First-principles data

At the r²SCAN+rVV10 with HSE06 band edges level, interstitial B in GeAsSe in Pnna (remark: a charge may not be stable; a lower state may be missing; a further charge may be stable) shows a highest stable charge of 3 e.

At the r²SCAN-D4//ωB97X-D3(BJ) level, the gas-phase dissociative ionization e⁻ + nPrCHO → nPr + HCO⁺ + 2 e⁻ (parent molecule: butanal) shows a thermochemical threshold energy at 0 K of 11.71 eV.

According to PBEsol + Boltzmann transport with electron-phonon scattering, MoSi2-type Zr2Pd in I4/mmm (remark: the same calculation in r2SCAN missed its lab check) has a phonon-limited resistivity at 295 K (along a) of 19.4 μΩ cm, a phonon-limited resistivity at 295 K (along c) of 21.2 μΩ cm, a phonon-limited resistivity at 295 K (from the conductivity's mean over directions) of 20.0 μΩ cm and an electron mean free path at 295 K, as ρλ over the phonon-limited resistivity of 6.25 nm.

At the r²SCAN+rVV10 level, (3-aminopropyl)triethoxysilane adsorbed on amorphous Si₃N₄ with surface densities of 4.3 NH₂ and 4.3 NH per nm² (1.16 nm² cell) (remark: not checked against measurements; crowded by its periodic images; one patch of a glass that a learned potential made; the slab has a lower form) shows a molecular adsorption energy (negative if bound) of -1.37 eV.

At the harmonic transition-state theory on optB88-vdW//rev-vdW-DF2 level, the H-transfer step from adsorbed BH₃ to the Ru(10-15) surface, BH₃* → BH₂* + H* (remark: the same calculation in rev-vdW-DF2 missed its lab check on barriers) shows a log10 of the forward rate constant in s⁻¹ (200 °C) of 12.8, a log10 of the forward rate constant in s⁻¹ (300 °C) of 12.9, a log10 of the forward rate constant in s⁻¹ (400 °C) of 12.9, a log10 of the backward rate constant in s⁻¹ (300 °C, per site at unit coverages) of 8.5 and a log10 of the reaction probability per collision from the gas (300 °C) of 0.0.

At the DFT (r2SCAN) level, a Zn atom (bonded to 4 O; 3.95 Å from the defect) at an O vacancy (charge +2; the missing O was bonded to 1 In and 3 Zn; nearest metals In at 2.0 Å, Zn at 2.4 Å, Zn at 2.4 Å, Zn at 2.5 Å and Zn at 3.1 Å) in amorphous In-Ga-Zn-O (In:Ga:Zn = 1:1:4) (remark: not checked against measurements; a learned potential made the glass; without the cell's charged background, about 0.2 eV higher per unit of positive charge; with the core hole its sign may differ) shows an initial-state Zn 1s binding-energy shift (relative to its element's mean in the defect-free film) of -0.18 eV and an initial-state Zn 1s binding-energy shift (relative to the same atom without the defect) of 0.13 eV.

According to HSE06 on r²SCAN+rVV10 geometries, tetragonal (P42/nmc) ZrO2 with Sc on 12.5% of the cation sites and Ta on 12.5% of the cation sites (stress-free, one quasi-random Zr24Sc4Ta4O64 cell) (remark: the same calculation in r2SCAN+rVV10 missed its lab check) has an energy relative to the polar Pca21 phase of 35.4 meV per formula unit.

According to DFT (r2SCAN), cleavage through a sheet of Cd on Cu sites in the (111) plane of Cu in Fm-3m (4.52 Cd per nm² or 1 per 4 primitive cells of the plane, neutral cell, cut between atomic planes 2.06 Å apart, with Cd in the crystal before cleaving) has a Bader charge of Cd of 0.19 e, a shortest Cd-Cu distance of 2.527 Å and an expansion normal to the sheet of 0.22 Å.